{"formula": "monoclinic C₁₂H₉ClN₂O₄S", "sg": "Cc", "xc": "r2SCAN+rVV10", "mean Bader atomic volume of carbon [Å3]": 10.5, "mean Bader atomic volume of hydrogen [Å3]": 5.8, "mean Bader atomic volume of oxygen [Å3]": 17.2, "mean Bader atomic volume of nitrogen [Å3]": 10.2, "mean Bader atomic volume of sulfur [Å3]": 5.6, "mean Bader atomic volume of chlorine [Å3]": 29.8}
{"formula": "orthorhombic Cu₂Se₃", "sg": "Fdd2", "xc": "r²SCAN", "mean Bader atomic volume of copper [Å3]": 13.9, "mean Bader atomic volume of selenium [Å3]": 26.0}
{"formula": "orthorhombic Ba₃Ti₂O₇", "sg": "Fmm2", "xc": "r²SCAN", "mean Bader atomic volume of barium [Å3]": 22.3, "mean Bader atomic volume of titanium [Å3]": 7.0, "mean Bader atomic volume of oxygen [Å3]": 13.1}
{"formula": "orthorhombic ScSBr", "sg": "Pmmn", "xc": "r2SCAN+rVV10", "mean Bader atomic volume of scandium [Å3]": 10.1, "mean Bader atomic volume of sulfur [Å3]": 28.8, "mean Bader atomic volume of bromine [Å3]": 37.1}
{"formula": "tetragonal La₂Pt₃InSn₄", "sg": "P4̄m2", "xc": "r²SCAN", "mean Bader atomic volume of lanthanum [Å3]": 23.6, "mean Bader atomic volume of platinum [Å3]": 26.7, "mean Bader atomic volume of indium [Å3]": 21.8, "mean Bader atomic volume of tin [Å3]": 21.6}
{"formula": "monoclinic Ca₄InSi", "sg": "C2/c", "xc": "r²SCAN", "mean Bader atomic volume of calcium [Å3]": 18.1, "mean Bader atomic volume of indium [Å3]": 73.3, "mean Bader atomic volume of silicon [Å3]": 40.1}
{"formula": "orthorhombic KGdF₄", "xc": "r²SCAN", "mean Bader atomic volume of potassium [Å3]": 18.0, "mean Bader atomic volume of gadolinium [Å3]": 13.5, "mean Bader atomic volume of fluorine [Å3]": 13.7}
{"formula": "YCuMg30O32", "sg": "P4/mmm", "xc": "r²SCAN", "mean Bader atomic volume of yttrium [Å3]": 11.0, "mean Bader atomic volume of copper [Å3]": 10.6, "mean Bader atomic volume of magnesium [Å3]": 4.5, "mean Bader atomic volume of oxygen [Å3]": 14.2}